DFT results

Crystal	Space group	Case	Functional	Remark	Result
BeHgGeSe4	I-4, tetragonal	Sb substituting for Ge (Sb_Ge), 1 out of 5	r²SCAN	-	substitution energy 1.27 eV
Y3CuZn2(1 0 1) surface	P4/mmm, tetragonal	6.6 Å thick film	HISS	-	mean density of states in a window of roughly ±0.2 eV centred on E_F 0.817 states/eV per atom
Pt5Cu	Cmmm, orthorhombic	neutral vacant Cu site (Va_Cu), platinum-rich, 36 atoms/cell	vdW-DF-C09	doubtful: it includes the strain energy of another functional's geometry	energy of formation 1.30 eV
SnSiO4	Cmmm, orthorhombic	S substituting for O (S_O) (3-fold site), 1 out of 16	HSE06	-	calculated maximum gap around the Fermi energy 2.935 eV; calculated electronic gap between occupied and empty levels 2.935 eV
Ti3TaGe2Si6	C222	neutral Ge vacancy, 24-atom cell, from the pure elements	MACE-MPA-0 (machine-learned potential)	-	energy of formation 1.64 eV
HfZrMoZn	P4mm, tetragonal	Ti substituting for Zr (Ti_Zr), 1 out of 8	GGA-PBEsol	-	substitution energy 0.06 eV
SrBe2PAs	I4mm, tetragonal	-	SevenNet-l3i5 (machine-learned potential)	-	volume 17.8 Å3/atom
SnSi2Ge3	P63mc	neutral Si-on-Ge antisite (next to 3 Si and 1 Sn), 36-atom cell, from the pure elements	rVV10	-	energy of formation 0.12 eV
TiAl3	I4/mmm, tetragonal	La substituting for Ti (La_Ti) (site 2 of 2), dopant: La, 25%	vdW-DF3-opt1	-	mean density of states in a window of roughly ±0.4 eV centred on E_F 0.439 states/eV per atom
NiPtSi2	Pmn21, orthorhombic	-	r²SCAN	-	volume 13.6 Å3/atom
Ca2PdAu	Fm-3m	(110) surface, 7.5 Å film	r2SCAN+SOC	-	E_surf 0.76 J/m2
YNiCuZn	R3m, rhombohedral	neutral vacant Zn site (Va_Zn), 32 atoms per supercell	HSE06	-	mean density of states in a window of roughly ±0.4 eV centred on E_F 0.431 states/eV per atom
hcp Cu	P63/mmc	In substituting for Cu, under +1.5% of biaxial strain in the (0001) plane, 1 in 36	GGA-PBEsol	doubtful	mean density of states in a window of roughly ±0.4 eV centred on E_F 0.336 states/eV per atom
YNiGe2(1 0 0) surface	Cmcm, orthorhombic	4.0 Å thick film	r2SCAN+rVV10	doubtful: it includes the strain energy of another functional's geometry	E_surf 1.46 J/m2
Ga3N2As	P3m1, trigonal	-	LDA	-	mean density of states in a window of roughly ±0.4 eV centred on E_F 0.109 states/eV per atom
LaYRuPd(1 1 0) surface	F-43m, cubic	9.9 Å thick film	HSE06	-	workfunction 3.21 eV